Calculated properties

orthorhombic MgSn<sub>3</sub>O<sub>4</sub> (Pmm2, #25) by LDA → V/N 16.9 Å3/atom